Formula; Space group; Case; expt.; Method; Remark; Computed band gap [eV]
Hf2Te3SeCl4; Cm; -; -; rev-vdW-DF2; doubtful: the gap is so narrow that the bands may be crossed or inverted; 0.06
CsNiRhCl6; P-31m; [11-20], [1-100] shear strain component = +4.5%; -; HSE; -; 0.00
C4H10Cl2N10Zn; C2/c; at 8 GPa; -; DFT-LDA; -; 4.17
NiWO4; P2/c; -; band gap 2.97 eV (wolframite); PBEsol+SOC; -; 0.49